Task: estimate the LAK with a full core hole on r²SCAN geometries result for an O atom (of a hydroxyl; neighbours Zn at 2.10 Å (which has 4 O), In at 2.17 Å (5 O), In at 2.65 Å (6 O); H at 0.974 Å; 0.97 Å from the defect) at interstitial H (charge +1; as a hydroxyl; nearest metals Ga at 2.4 Å, Zn at 2.5 Å, In at 2.6 Å, In at 3.1 Å and Zn at 3.1 Å) in amorphous InGaZnO4 generated with a cooling rate of 3 K/ps (convolved with a 1 eV broadening function, energies calibrated on the observed peak of ZnO) (remark: not checked against measurements; a learned potential made the glass).
Answer: peak cross-section of the O K-edge absorption (1st of 3 peaks) 1.23 Mb, peak cross-section of the O K-edge absorption (2nd of 3 peaks) 0.97 Mb and peak cross-section of the O K-edge absorption (3rd of 3 peaks) 0.41 Mb

Q: What does LAK with a full core hole on r²SCAN geometries give for an O atom (neighbours Ga at 1.90 Å (which has 4 O), Ga at 1.93 Å (4 O), Ga at 2.12 Å (5 O), In at 2.20 Å (6 O)) in non-crystalline In-Ga oxide of metal composition In:Ga = 1:5 (non-defective cell, melt-quench realization 7, spectrum broadened by 1 eV, photon energies calibrated using the experimental ZnO peak) (remark: not checked against measurements; a learned potential made the glass)?
A: The peak cross-section of the O K-edge absorption (1st of 2 peaks) is 1.43 Mb and the peak cross-section of the O K-edge absorption (2nd of 2 peaks) is 0.89 Mb.

Q: What does LAK with a full core hole on r²SCAN geometries give for an O atom (neighbours Ga at 1.81 Å (which has 4 O), In at 2.11 Å (5 O), In at 2.18 Å (5 O)) in amorphous phase of In-Ga-Zn-O with 2:3:1 cation stoichiometry (non-defective cell, melt-quench realization 7, spectrum broadened by 1 eV, photon energies calibrated using the experimental ZnO peak) (remark: not checked against measurements; a learned potential made the glass)?
A: The peak cross-section of the O K-edge absorption (1st of 3 peaks) is 0.98 Mb, the peak cross-section of the O K-edge absorption (2nd of 3 peaks) is 0.75 Mb and the peak cross-section of the O K-edge absorption (3rd of 3 peaks) is 0.36 Mb.

Q: What does r²SCAN with half a core hole give for an O atom (neighbours Ga at 1.93 Å (which has 5 O), In at 2.13 Å (5 O), In at 2.14 Å (5 O); 2.8 Å from the defect) at an O vacancy (charge 0; the missing O was bonded to 2 In and 1 Ga; nearest metals Ga at 1.7 Å, In at 1.9 Å, In at 2.4 Å, In at 3.0 Å and Ga at 3.1 Å) in non-crystalline In-Ga oxide of metal composition In:Ga = 2:1 (convolved with a 1 eV broadening function, energies calibrated on the observed peak of ZnO) (remark: not checked against measurements; a learned potential made the glass)?
A: The peak cross-section of the O K-edge absorption (1st of 5 peaks) is 0.72 Mb, the peak cross-section of the O K-edge absorption (2nd of 5 peaks) is 0.93 Mb, the peak cross-section of the O K-edge absorption (3rd of 5 peaks) is 0.73 Mb, the peak cross-section of the O K-edge absorption (4th of 5 peaks) is 0.93 Mb and the peak cross-section of the O K-edge absorption (5th of 5 peaks) is 0.53 Mb.

Q: What does r²SCAN with a full core hole give for an O atom (neighbours Zn at 1.96 Å (which has 4 O), Zn at 1.97 Å (3 O), Zn at 2.05 Å (4 O), Zn at 2.09 Å (4 O); 2.95 Å from the defect) at an O vacancy (charge 0; the missing O was bonded to 2 Ga and 1 Zn; nearest metals Ga at 1.6 Å, Ga at 1.8 Å, Zn at 2.5 Å, Zn at 3.0 Å and Zn at 3.4 Å) in non-crystalline Ga-Zn oxide of metal composition Ga:Zn = 1:5 (convolved with a 1 eV broadening function, energies calibrated on the observed peak of ZnO) (remark: not checked against measurements; a learned potential made the glass)?
A: The peak cross-section of the O K-edge absorption (1st of 3 peaks) is 1.16 Mb, the peak cross-section of the O K-edge absorption (2nd of 3 peaks) is 0.52 Mb and the peak cross-section of the O K-edge absorption (3rd of 3 peaks) is 0.55 Mb.

Task: estimate the r²SCAN with a full core hole result for an O atom (neighbours Ga at 1.81 Å (which has 4 O), Ga at 1.93 Å (5 O), Ga at 1.95 Å (5 O)) in non-crystalline Ga-Zn oxide of metal composition Ga:Zn = 5:1 (non-defective cell, melt-quench realization 2, spectrum broadened by 1 eV, photon energies calibrated using the experimental ZnO peak) (remark: not checked against measurements; a learned potential made the glass).
Answer: peak cross-section of the O K-edge absorption (1st of 4 peaks) 1.21 Mb, peak cross-section of the O K-edge absorption (2nd of 4 peaks) 0.94 Mb, peak cross-section of the O K-edge absorption (3rd of 4 peaks) 0.62 Mb and peak cross-section of the O K-edge absorption (4th of 4 peaks) 0.41 Mb